crystal; case; method; remark; result
RuO4* on O-precovered Ru(0001), 5.9 O nm⁻²; in-plane cell area 1.02 nm²; RPBE//rev-vdW-DF2; "the same calculation in rev-vdW-DF2 missed its lab check on clean surfaces; a bond is so stretched that an adsorbate may be little more than its pieces; an adsorbed state may be short-lived; a ligand has nearly left the adsorbed molecule; it may split as it lands"; adsorption energy difference from the bare surface (positive if weaker) 1.38 eV
amorphous Ga-Zn mixed oxide with a molar Ga-to-Zn ratio of 1:5; "O atom (bonded to 4 Zn; 3.58 Å from the defect) at interstitial H (charge -1; as a hydroxyl; nearest metals Ga at 2.4 Å, Zn at 2.5 Å, Zn at 2.5 Å, Zn at 2.6 Å and Zn at 3.0 Å)"; HSE06 on r²SCAN geometries; "such values missed their lab check; a learned potential made the glass; it may ionize in a larger cell; metals trap two of the electrons, and in HSE06 such forms are almost never as stable as charge +1; includes a lasting rearrangement of the glass"; ¹⁷O quadrupole coupling C_Q (eQV_zz/h) 1.83 MHz